First-principles data

HSE run on Sc4SnSbTe2 in #10 finished: N(E) within ~0.4 eV of E_F = 0.279 states/eV per atom
r²SCAN run on intermetallic Sc2AgAuAl2 in #143 finished: N(E) within ~0.4 eV of E_F = 0.364 states/eV per atom
HSE run on palladium nickel germanide Pd2Ni12Ge7 in #174 finished: N(E) within ~0.4 eV of E_F = 0.259 states/eV per atom
r²SCAN run on Y2Sc2BBr5 in C2/m, Se substituting for Br (next to 3 Sc and 1 Y), 1 in 15 (remark: doubtful: the average over energy may be far from the value at the Fermi level itself, and can even change the other way) finished: N(E) within ~0.4 eV of E_F = 0.372 states/eV per atom